First-principles data

Compound	Space group	System	Theory	Result
bilayer Ruddlesden-Popper Sr3Mo2O7(001)	-	slab: large	RPBE	E_ads of H2O (RPBE) -0.69 eV; E_ads of NH3 (RPBE) -0.44 eV; RPBE adsorption energy difference (H2O minus NH3) -0.252 eV
tetragonal Nb2OF5(110)	I4/mmm, #139	slab: large	RPBE	E_ads of H2O (RPBE) -0.97 eV
monoclinic Zr2Ni6Si	C2/m, #12	slab: large	RPBE	E_ads of H2O (RPBE) -0.68 eV; E_ads of NH3 (RPBE) -0.86 eV; RPBE adsorption energy difference (H2O minus NH3) 0.18 eV
orthorhombic NaNb2O4(010)	Pbcm, #57	slab: large	RPBE	E_ads of H2O (RPBE) -0.74 eV
cubic SmCu4Ag(111)	F-43m, #216	slab: large	RPBE	E_ads of H2O (RPBE) -0.63 eV; E_ads of NH3 (RPBE) -0.67 eV; RPBE adsorption energy difference (H2O minus NH3) 0.04 eV
orthorhombic La6PtAg5(010)	Cmmm, #65	slab: large	RPBE	E_ads of H2O (RPBE) -0.49 eV; E_ads of NH3 (RPBE) -0.53 eV; RPBE adsorption energy difference (H2O minus NH3) 0.04 eV
cubic TcIr7(111)	Fm-3m, #225	slab: large	RPBE	E_ads of H2O (RPBE) -0.43 eV; E_ads of NH3 (RPBE) -0.97 eV; RPBE adsorption energy difference (H2O minus NH3) 0.54 eV
orthorhombic Ti2FeRu2Rh3B2(310)	Pbam, #55	slab: large	RPBE	E_ads of H2O (RPBE) -0.69 eV; E_ads of NH3 (RPBE) -0.92 eV; RPBE adsorption energy difference (H2O minus NH3) 0.231 eV
hexagonal NiPdSi(11-21)	P-62m, #189	slab: large	RPBE	E_ads of H2O (RPBE) -0.25 eV
cubic Laves phase HfW2(311)	-	slab: large	RPBE	E_ads of H2O (RPBE) -0.76 eV; E_ads of NH3 (RPBE) -1.16 eV; RPBE adsorption energy difference (H2O minus NH3) 0.396 eV
Ni15Zn4Al	P4/mmm	(115) surface, slab: large	RPBE	E_ads of H2O (RPBE) -0.06 eV; E_ads of NH3 (RPBE) -0.35 eV; RPBE adsorption energy difference (H2O minus NH3) 0.289 eV
orthorhombic BaCe2O4(001)	Pnma, #62	-	RPBE	E_ads of H2O (RPBE) -0.62 eV